orthorhombic Ru₂Al (Cmcm) | DFT-r2SCAN | elastic constant (C44) 97.2 GPa | elastic constant (C55) 165 GPa | elastic constant (C66) 183 GPa
orthorhombic Ca₅P₄ (Cmce) | DFT-r2SCAN | elastic constant (C44) 27.1 GPa | elastic constant (C55) 42.4 GPa | elastic constant (C66) 22.7 GPa
monoclinic Y₄RhSeS₂ (P2/m) | DFT-r2SCAN | elastic constant (C11) 121 GPa | elastic constant (C12) 51.1 GPa | elastic constant (C13) 57.2 GPa | elastic constant (C22) 140 GPa | elastic constant (C23) 56.5 GPa | elastic constant (C33) 122 GPa
orthorhombic La₂YMg₃Ir₂Pt (Amm2) | DFT-r2SCAN | elastic constant (C11) 126 GPa | elastic constant (C12) 72.6 GPa | elastic constant (C13) 70.3 GPa | elastic constant (C22) 116 GPa | elastic constant (C23) 59.8 GPa | elastic constant (C33) 126 GPa
C7H11N3O2S (P-1) | r2SCAN+rVV10 | elastic constant (C11) 66.1 GPa | elastic constant (C12) 4.8 GPa | elastic constant (C13) 7.5 GPa | elastic constant (C22) 23.1 GPa | elastic constant (C23) 6.5 GPa | elastic constant (C33) 35.9 GPa
HfTi3Rh2 (P4mm) | DFT-r2SCAN | elastic constant (C11) 283 GPa | elastic constant (C12) 107 GPa | elastic constant (C13) 124 GPa | elastic constant (C33) 232 GPa | elastic constant (C44) 93.4 GPa | elastic constant (C66) 75.7 GPa
triclinic C₉H₁₁BO₄ (P1̄) | r2SCAN+rVV10 | elastic constant (C11) 19.1 GPa | elastic constant (C12) 13.6 GPa | elastic constant (C13) 9.7 GPa | elastic constant (C22) 34.0 GPa | elastic constant (C23) 15.9 GPa | elastic constant (C33) 23.6 GPa
monoclinic YMg₅Pt₆ (P2/m) | DFT-r2SCAN | elastic constant (C44) 61.0 GPa | elastic constant (C55) 43.6 GPa | elastic constant (C66) 63.8 GPa | elastic constant (C15) -12.9 GPa | elastic constant (C25) 16.9 GPa | elastic constant (C35) -2.8 GPa